When M'-type GdO$_4$Ta is calculated with DFT (r2SCAN), the bulk elastic modulus is 159 GPa.

When orthorhombic I$_2$InTl in Amm2 is calculated with r2SCAN+rVV10, the bulk elastic modulus is 19 GPa.

When monoclinic B$_3$O$_4$S$_3$Si$_2$ in C2/m is calculated with r2SCAN+rVV10, the bulk elastic modulus is 56 GPa.

We ran DFT (r2SCAN) on EuCuP in P63/mmc and found that its bulk elastic modulus is 80 GPa.

When Ni4SnGe3 in Pm is calculated with DFT (r2SCAN), the bulk elastic modulus is 135 GPa.

When hexagonal AlEuSi in P-6m2 is calculated with DFT (r2SCAN), the bulk elastic modulus is 61 GPa.

We ran DFT (r2SCAN) on Li3LuSb2 in P-3m1 and found that its bulk elastic modulus is 48 GPa.

When hexagonal BaMo$_3$Te$_3$ in P6$_3$/m is calculated with r2SCAN+rVV10, the bulk elastic modulus is 56 GPa.

We ran DFT (r2SCAN) on rhombohedral Al$_3$Li$_3$O$_{12}$Te$_2$ in R3 and found that its bulk elastic modulus is 162 GPa.

We ran DFT (r2SCAN) on rhombohedral CN$_2$Zn in R-3m and found that its bulk elastic modulus is 124 GPa.

We ran DFT (PBE) on PrRu3Si2 in P6/mmm and found that its bulk elastic modulus is 177 GPa.

When rhombohedral Ag$_2$Ba$_2$Ni$_3$Pd$_{12}$ in R-3m (spin-unpolarized) is calculated with DFT (r2SCAN), the bulk elastic modulus is 126 GPa.